compound & symmetry & functional & result & experiment \\
\hline
triclinic In$_{3}$GaAl$_{8}$P$_{12}$ & P1 & DFT-r2SCAN & enthalpy of formation -0.6 eV atom⁻¹ & - \\
kesterite Ag2ZnGeS4 & I-4 & DD-RSH-CAM with spin-orbit coupling & calculated electronic band gap 2.7 eV & Ag2ZnGeS4 (phase not stated): band gap = 2.5 eV (powder) \\